First-principles data

1. BiHf6HgPb (P-6, no. 174): r2SCAN meta-GGA (remark: doubtful) energy of mixing from Hf6HgBi2 and Hf6HgPb2 in the P-62m structure -1.374 meV/atom